Computed values

H_i near the SiO2/Al0.25Ga0.75N interfaces (polar faces of Al0.25Ga0.75N), Al0.25Ga0.75N(0001) metal face/a-SiO2 interface 1, 1.0 Å into the SiO2, coordinated to 1 O at q = +1, to 1 Ga at q = -1 / r2SCAN (remark: one site in one model; the H stays a proton, with its electrons on the stack's own atoms; the same calculation in HSE06 missed its lab check) / effective correlation energy U (charge 0) -1.46 eV
O interstitial near the amorphous La2O3/amorphous SiO2 interface, interface 1, depth 3.3 Å into a-La2O3, CN(La) = 3 and CN(O) = 1 for charge 0, CN(La) = 4 for charge -2 / TASK (remark: one site in one model; the defect moves or rebonds away from this site; not converged with the cell's size; the same calculation in HSE06 missed its lab check) / effective correlation energy U (charge -1) -0.89 eV
interstitial H near the interface of amorphous Al2O3 on ZnO(11-20), d = 2.3 Å from interface 1 into ZnO, 1 O bond(s) for q = +1, 2 Zn bond(s) for q = -1 / r2SCAN (remark: one site in one model; the same calculation in HSE06 missed its lab check) / effective correlation energy U (charge 0) -3.34 eV
Al vacancy close to the Al0.25Ga0.75N(0001)/Al2O3 interface, interface 1: Ga-polar Al0.25Ga0.75N(0001) against Al2O3, site 6.0 Å into Al0.25Ga0.75N with 4 N neighbours / HSE06 (remark: one site in one model; this method missed its lab check) / effective correlation energy U (charge -1) 0.47 eV / effective correlation energy U (charge -2) 0.43 eV
O interstitial in amorphous In-Zn-O (In:Zn = 1:1), at a site where it rests at charge 0 as a peroxide ion, with O bonded to In at 2.19 Å, In at 2.23 Å, In at 2.30 Å, and O bonded to Zn at 1.99 Å, In at 2.27 Å / HISS (remark: a learned potential made the glass; not checked against measurements, and a related check on crystals missed; a single hole may be bound too weakly; one site in one model; includes a lasting rearrangement of the glass) / effective correlation energy U -1.27 eV
a Si vacancy near the interface of SiO2 on relaxed Si0.75Ge0.25(001), 1.2 Å into the Si0.75Ge0.25 from interface 1, at a site bonded to 1 Ge + 1 O + 2 Si / TASK (remark: one site in one model; includes a wider rearrangement of the stack; the carrier is trapped on other atoms nearby; its rebonding leaves an atom further out short of a bond; not converged with the cell's size; the same calculation in HSE06 missed its lab check) / effective correlation energy U (charge 0) 0.79 eV
interstitial H near the nitrided SiO2/4H-SiC(11-20) interface, z = 1.4 Å into a-SiO2 (z = 0 at interface 1), nearest bonded atoms 1 N at q = +1 and 1 Si at q = -1 / HISS (remark: one site in one model; the H stays a proton, with its electrons on the stack's own atoms; its depth differs with its charge; the same calculation in HSE06 missed its lab check) / effective correlation energy U (charge 0) -1.72 eV
an interstitial O2 molecule in amorphous Ga-Zn oxide (Ga:Zn = 1:1), at a site beside a void where it rests at charge 0 as a triplet O2 molecule, with O bonded to Zn at 2.33 Å, and O bonded to no metal / HSE06 (remark: a learned potential made the glass; not checked against measurements, and a related check on crystals missed; one site in one model; includes a lasting rearrangement of the glass) / effective correlation energy U 0.58 eV
Ga vacancy near the interface of an Al2SiO5 layer on a GaN(0001) substrate, interface 1: Ga-polar GaN(0001) against Al2SiO5, site 6.1 Å into GaN with 4 N neighbours / HISS (remark: one site in one model; the defect moves or rebonds away from this site; not converged with the cell's size; an unsure charge correction; the same calculation in HSE06 missed its lab check) / effective correlation energy U (charge +3) 0.67 eV
O interstitial in amorphous In-Ga-O (In:Ga = 1:2), where the defect of charge 0 is a peroxide species, first O coordinated to Ga at 1.95 Å and In at 2.18 Å, second to In at 2.14 and 2.15 Å / HSE06 (relaxed in HSE06) (remark: a learned potential made the glass; not checked against measurements, and a related check on crystals missed; one site in one model; includes a lasting rearrangement of the glass) / effective correlation energy U -1.49 eV
H interstitial near the HfO2/GaAs(110) interface, 6.2 Å into the GaAs from interface 2, the lower (110) face of GaAs against HfO2, bonded to 1 As + 1 Ga at charge +1, bonded to 1 Ga at charge -1 / TASK (remark: one site in one model; its depth differs with its charge; the same calculation in HSE06 missed its lab check) / effective correlation energy U (charge 0) -1.04 eV
O interstitial near the SiO2/Si(001) interface (model 3), bonded to 2 Si (charge 0) or 2 Si (charge -2), 0.1 Å into Si from interface 1 / r2SCAN (remark: one site in one model; its rebonding leaves an atom further out short of a bond; the same calculation in HSE06 missed its lab check) / effective correlation energy U (charge -1) -2.62 eV
near-interface V_O, amorphous Al2O3 on 1L MoS2, distance to interface 2 = 6.3 Å, in a-Al2O3, Al coordination number 3 / TASK (remark: one site in one model; includes a wider rearrangement of the stack; not converged with the cell's size; an unsure charge correction; a lower structure may be missing; the same calculation in HSE06 missed its lab check) / effective correlation energy U (charge +1) -1.95 eV
a Si vacancy near the interface of Si2N2O on Si(001), 5.2 Å into the Si from interface 1, at a site bonded to 4 Si / r2SCAN (remark: one site in one model; a nearby site is lower; a lower state of another sort isn't counted; the same calculation in HSE06 missed its lab check) / effective correlation energy U (charge +1) 0.04 eV / effective correlation energy U (charge 0) 1.02 eV / effective correlation energy U (charge -1) 0.21 eV
a W vacancy near the interface of amorphous HfO2 on monolayer WSe2, 3.2 Å into the monolayer WSe2 from interface 2, at a site bonded to 6 Se / HISS (remark: one site in one model; the carrier is trapped on other atoms nearby; a broken-symmetry spin state; the same calculation in HSE06 missed its lab check) / effective correlation energy U (charge -1) 0.52 eV
As vacancy close to the In0.5Ga0.5As(110)/Al2O3 interface, 7.1 Å into the In0.5Ga0.5As from interface 1, the upper (110) face of In0.5Ga0.5As against Al2O3, site bonded to 2 Ga + 2 In / TASK (remark: one site in one model; the same calculation in HSE06 missed its lab check) / effective correlation energy U (charge 0) -0.31 eV
an O vacancy near the interface of HfSiO4 on Si(001), 1.2 Å into the amorphous HfSiO4 from interface 2, the lower (001) face of Si against HfSiO4, at a site bonded to 1 Hf + 1 Si / HISS (remark: one site in one model; not converged with the cell's size; a lower structure may be missing; the same calculation in HSE06 missed its lab check) / effective correlation energy U (charge +1) -0.18 eV
H_i in the interface region of HfO2 on In-terminated InAs(001), 1.8 Å into the InAs from interface 1, the upper cation-terminated (001) face of InAs against HfO2, bonded to 1 O at charge +1, bonded to 1 In at charge -1 / HISS (remark: one site in one model; its depth differs with its charge; the same calculation in HSE06 missed its lab check) / effective correlation energy U (charge 0) -2.18 eV
an O vacancy near the interface of amorphous SiO2 on β-Ga2O3(010), 5.8 Å into the amorphous SiO2 from interface 1, at a site bonded to 2 Si / TASK (remark: one site in one model; includes a wider rearrangement of the stack; not converged with the cell's size; the same calculation in HSE06 missed its lab check) / effective correlation energy U (charge +1) -1.04 eV
V_O near the orthorhombic Hf0.5Zr0.5O2(100)/amorphous Al2O3 interface, distance to interface 2 = 3.9 Å, in a-Al2O3, Al coordination number 3 / TASK (remark: one site in one model; a nearby site is lower; a lower state of another sort isn't counted; includes a wider rearrangement of the stack; not converged with the cell's size; a lower structure may be missing; the same calculation in HSE06 missed its lab check) / effective correlation energy U (charge +1) -1.23 eV
a Si vacancy near the interface of Al2O3 on Si(001), 8.6 Å into the Si from interface 2, the lower (001) face of Si against Al2O3, at a site bonded to 4 Si / TASK (remark: one site in one model; a nearby site is lower; a lower state of another sort isn't counted; not converged with the cell's size; the same calculation in HSE06 missed its lab check) / effective correlation energy U (charge -2) 0.61 eV
interstitial O atom close to the interface between Al2O3 and 4H-SiC(0001), 0.4 Å into the amorphous Al2O3 from interface 2, the C face, (000-1), of 4H-SiC against Al2O3, bonded to 3 Si at charge +2, bonded to 2 Al + 1 C at charge -2 / HISS (remark: one site in one model; includes a wider rearrangement of the stack; the defect moves or rebonds away from this site; its depth differs with its charge; the same calculation in HSE06 missed its lab check) / effective correlation energy U (charge +1) -0.61 eV
interstitial H near the interface of HfO2 on GaN(0001), 0.1 Å into the GaN from interface 2, the N face, (000-1), of GaN against HfO2, bonded to 1 N at charge +1, bonded to 3 Hf at charge -1 / TASK (remark: one site in one model; includes a wider rearrangement of the stack; the H stays a proton, with its electrons on the stack's own atoms; not converged with the cell's size; the same calculation in HSE06 missed its lab check) / effective correlation energy U (charge 0) -2.28 eV
near-interface oxygen vacancy in a-Y2O3/a-SiO2, distance to interface 1 = 2.7 Å, in a-Y2O3, Y coordination number 4 / HISS (remark: one site in one model; not converged with the cell's size; the same calculation in HSE06 missed its lab check) / effective correlation energy U (charge -1) 0.68 eV